DFT results

Q: What does DFT (r2SCAN) give for interstitial B in Y4Rh3Pt9 in R-3m?
A: The binding energy for single-B insertion is -0.33 eV, the ΔV_rel(B_i) is 15.4 Å^3 and the difference in total cell magnetic moment (with minus without one interstitial B atom) is 0.00 μ_B.